Computed values

crystal; space group; system; method; remark; result
CoPt2Ni; P4/mmm; -; PBEsol; -; lowest zone-center optical phonon frequency (negative if imaginary) 107.2 1/cm
ZnGa2Se4; P-42m; -; r2SCAN; -; lowest zone-center optical phonon frequency (negative if imaginary) 77.34 1/cm
B2FeO6Y; #148; -; PBEsol; not the ground state; lowest zone-center optical phonon frequency (negative if imaginary) 131.7 1/cm
FrCsAg2Te2; P-3m1; -; PBEsol; -; lowest zone-center optical phonon frequency (negative if imaginary) 34.21 1/cm
Nb-Rh compound NbRh; #123; [100]–[001] shear strain: +2.4%; HSE06; -; lowest zone-center optical phonon frequency (negative if imaginary) 155.2 1/cm
platinum zinc gallium germanide Pt4ZnGa3Ge4; #215; -; PBEsol; -; lowest zone-center optical phonon frequency (negative if imaginary) 72.54 1/cm
barium scandium ruthenium oxide Ba2ScRuO6; #166; keeping the Ba2LaRuO6 lattice; PBEsol; -; lowest zone-center optical phonon frequency (negative if imaginary) -142.5 1/cm
copper manganese arsenide CuMnAs; #129; -3% (001) biaxial strain, out-of-plane dimension fixed; r2SCAN; "not the ground state; doubtful: it relaxed to a cell whose proportions differ from the given one's by over 8%"; lowest zone-center optical phonon frequency (negative if imaginary) 68.81 1/cm
NaCuHgGeSSe3; P1; on the lattice of NaCuHgSnSSe3; PBEsol; -; lowest zone-center optical phonon frequency (negative if imaginary) 33.60 1/cm
Sc7InO12; Pm; -; PBEsol; -; "lowest zone-center optical phonon frequency (negative if imaginary) 13.97 1/cm; mean high-frequency relative permittivity 5.631; long-wavelength refractive index n∞ averaged over polarisation directions 2.373"
L12 Pd3Pt; #221; -; LDA; -; lowest zone-center optical phonon frequency (negative if imaginary) 143.7 1/cm
AuPS2; Cm; +2.4% uniaxial strain along [001], other dimensions held; PET-OMAD-S+D3(BJ) (machine-learned potential); -; lowest zone-center optical phonon frequency (negative if imaginary) 72.53 1/cm
ordered ZnS0.25Se0.75; #8; -; r2SCAN; -; "lowest zone-center optical phonon frequency (negative if imaginary) 58.03 1/cm; mean high-frequency relative permittivity 6.160; long-wavelength refractive index n∞ averaged over polarisation directions 2.482"
SnSTe; I212121; -3% uniaxial strain along [100]; SG4; -; lowest zone-center optical phonon frequency (negative if imaginary) -30.66 1/cm
TaPd2Al; P4/mmm; +1% biaxial strain in the (001) plane; PET-OMat-S (machine-learned potential); -; lowest zone-center optical phonon frequency (negative if imaginary) 103.6 1/cm
ordered Sc0.2Al0.8N; #119; uniaxially strained by -0.75% along [100]; PBEsol; -; "lowest zone-center optical phonon frequency (negative if imaginary) 137.9 1/cm; average κL at 300 K 93.60 W/mK; 300 K lattice thermal conductivity (LTC) transverse to the c axis 120.6 W/mK; directionally averaged lattice thermal conductivity at 300 K without isotope scattering 93.68 W/mK"